Sn4HfZr3S12 (space group Pm)
functional: CAM-B3LYP
remark: doubtful: it includes the strain energy of another functional's geometry
ΔE$_{mix}$ vs. Pnma SnZrS$_3$ and Pnma SnHfS$_3$: 0.493 meV atom⁻¹